compound; symmetry; case; theory; remark; result
As4S3Se3; -; 2D form; PBE+D3(BJ); doubtful; electron affinity 4.30 eV
InBP2; P3m1, #156; (11-20) surface, 7.2 Å film; DFT-PBEsol; -; "mean distance to the nearest neighbour 2.086 Å; distance between the film's outermost nuclei 6.344 Å; shortest distance between two atoms 1.903 Å"
SiGe5N8; R-3m; -; MACE-MPA-0 (machine-learned potential); -; "shear modulus (Hill average) 160.3 GPa; Young's modulus (Hill average) 381.9 GPa; highest zone-centre vibration of the computed cell 804.0 cm⁻¹; energy of mixing from Si3N4 and Ge3N4 in the Fd-3m structure -0.424 meV/atom"
SnGe2SeTe2; P3m1, #156; Te_Ge^{0} center (next to 6 Te), 24-atom cell; HSEsol; doubtful; "net spin moment of the cell 2 μB; largest spin moment on one atom 0.553 μB"
Ti2TaC2Si; P3m1, #156; -; DFT-r2SCAN; -; density of states within about 0.4 eV of the Fermi level 0.323 states/eV per atom
MoWTe4; Pmma, #51; -; DFT-HSE06; -; calculated band gap 1.18 eV
HgSn3SeTe3; Amm2, #38; -; SevenNet-0 (machine-learned potential); -; bulk modulus 22 GPa
NiPtTi2Si4; Pm, #6; Bi_Si center (site 2 of 4), 25% Bi; DFT-r2SCAN; -; density of states within about 0.4 eV of the Fermi level 0.642 states/eV per atom